transition-state theory on optB88-vdW//r2SCAN+rVV10 gives the reaction [C4H9S]* + HfCpCl3 → Cl* + [C4H9S]Hf(C5H5)Cl2 (HfCpCl3 = trichloro(cyclopentadienyl)hafnium) at a full inhibitor layer of butanethiol (bound by BuSH + OH* → C4H9S* + H2O; 3.3 per nm²) on amorphous HfO2 with 6.7 OH per nm² (1.19 nm² cell, gas at 10 Pa) (remark: not checked against measurements; in the adsorbed product the ligand only bridges to the surface; one patch of a glass that a learned potential made; with estimated vibrations) a −kB d ln k_des/d(1/T) of the gaseous product at 250 °C of 0.97 eV and a base-10 logarithm of the product desorption rate constant in s⁻¹ at 250 °C of 10.5. r2SCAN+rVV10 gives the reaction CCTBA → Co2(CO)5(C6H10)* + CO* (CCTBA = dicobalt hexacarbonyl tert-butylacetylene) at a full inhibitor layer of aniline (bound by aniline → C6H6N* + ½ H2; 4.5 per nm²) on clean TiN(100) (1.78 nm² cell) (remark: not checked against measurements; from a constrained structure, not a true saddle) an apparent activation energy relative to the separated reactants of 4.45 eV, a surface reaction barrier starting from the adsorbed state of 5.07 eV and a ΔETS = ETS(with inhibitor) − ETS(without inhibitor), best site on each surface of 6.42 eV. transition-state theory on r2SCAN+rVV10 predicts that bis(ethylcyclopentadienyl)ruthenium adsorbed on a full inhibitor layer of (dimethylamino)dimethyl(octyl)silane (bound by SiMe2(nOct)(NMe2) → SiC12H28N* + ½ H2; 1.3 per nm²), less one molecule per cell, on clean (111) facet of Cu (1.48 nm² cell) (remark: not checked against measurements; with estimated vibrations) has an Ea(molecular desorption, 250 °C) in the Arrhenius rate law of 1.26 eV, a log10 of the frequency factor for molecular desorption in s⁻¹ at 250 °C of 18.2, a 150 °C rate constant for desorption as the intact molecule, as log10(k/s⁻¹) of 3.3, a 250 °C rate constant for desorption as the intact molecule, as log10(k/s⁻¹) of 6.1 and a 350 °C rate constant for desorption as the intact molecule, as log10(k/s⁻¹) of 8.1. transition-state theory on optB88-vdW//r2SCAN+rVV10 gives the reaction AlH3(NMe3) → AlH2(NMe3)* + H* (AlH3(NMe3) = trihydrido(trimethylamine)aluminium) at a full inhibitor layer of (dimethylamino)trimethylsilane (bound by SiMe3(NMe2) → SiC5H14N* + ½ H2; 1.9 per nm²), less one molecule per cell, on clean (0001) facet of Ru (1.57 nm² cell, gas at 10 Pa) (remark: not checked against measurements; an unconfirmed saddle; with estimated vibrations) a log k (base 10, k in s⁻¹) for the surface reaction from the adsorbed state at 250 °C of 12.8 and a log10 of the fraction of impinging molecules that react at 250 °C of 0.0.